Simulation summary

Task: estimate the r²SCAN result for Li2IrF6 in P42/mnm.
Answer: conduction-band effective mass parallel to the ab plane 31 m0 and electron effective mass along the c axis 13 m0

Task: estimate the r²SCAN+rVV10 result for Sr₃PbBr₈ in C222, no. 21.
Answer: electron effective mass along the c axis 0.66 m0, electron effective mass along a 1.5 m0 and b-axis electron effective mass 13 m0

Task: estimate the r²SCAN result for BaPtS₃ in P6₃/mmc, no. 194.
Answer: conduction-band effective mass parallel to the ab plane 0.51 m0 and electron effective mass along the c axis 0.38 m0

Q: What does r²SCAN+rVV10 give for IrF3 in C2/m?
A: The b-axis electron effective mass is 1.8 m0, the electron effective mass me* at 4° from a is 2.0 m0 and the electron effective mass at 4° from c* is 4.7 m0.

Task: estimate the r²SCAN+U result for FeGeMoO₆ in P4₂nm, no. 102.
Answer: conduction-band effective mass parallel to the ab plane 3.8 m0 and electron effective mass along the c axis 21 m0

Task: estimate the r²SCAN result for AgBiS₂ in I4₁/amd, no. 141.
Answer: conduction-band effective mass parallel to the ab plane 0.11 m0 and electron effective mass along the c axis 1.2 m0

Task: estimate the r²SCAN+rVV10 result for ZrF₄ in Ccce, no. 68.
Answer: electron effective mass along a 2.9 m0 and electron effective mass along the c axis 2.9 m0

Q: What does r²SCAN give for Tl₃Cd₂SnF₉ in P3̄m1, no. 164?
A: The conduction-band effective mass parallel to the ab plane is 1.5 m0 and the electron effective mass along the c axis is 0.87 m0.

Q: What does r²SCAN+rVV10 give for needle-like SrHfSe₃?
A: The b-axis electron effective mass is 0.32 m0, the electron effective mass along a is 0.47 m0 and the electron effective mass along the c axis is 0.54 m0.

Task: estimate the r²SCAN+rVV10 result for Cs₅Cu₃I₂Cl₆ in Cmcm, no. 63.
Answer: electron effective mass along the c axis 0.34 m0, b-axis electron effective mass 0.46 m0 and electron effective mass along a 0.46 m0

Task: estimate the r²SCAN+rVV10 result for Rb₄TlLa₃S₈ in R3̄m, no. 166.
Answer: conduction-band effective mass parallel to the ab plane 0.23 m0 and electron effective mass along the c axis 0.62 m0

Q: What does r²SCAN give for Ag₅Rh₂F₁₂ in C2/m, no. 12?
A: The electron effective mass along a is 3.7 m0 and the b-axis electron effective mass is 6.5 m0.

Task: estimate the r²SCAN+U result for BaCoNpO5 in C2/c.
Answer: electron effective mass at 2° from the c axis 1.1 m0, b-axis electron effective mass 5.0 m0 and electron mass in a direction 2° away from the perpendicular to the b–c plane 8.0 m0

Q: What does r²SCAN+U+rVV10 give for AgMn₅Br₁₂ in C2/m, no. 12?
A: The electron effective mass along a is 2.8 m0, the b-axis electron effective mass is 5.4 m0 and the conduction-band effective mass normal to the (001) plane is 48 m0.

Task: estimate the r²SCAN+U result for NaTiO2 in C2/m.
Answer: electron effective mass along a 1.7 m0, b-axis electron effective mass 3.5 m0 and conduction-band effective mass normal to the (001) plane 11 m0

Task: estimate the r²SCAN+rVV10 result for Na₂OsCl₆ in R3̄, no. 148.
Answer: conduction-band effective mass parallel to the ab plane 17 m0 and electron effective mass along the c axis 14 m0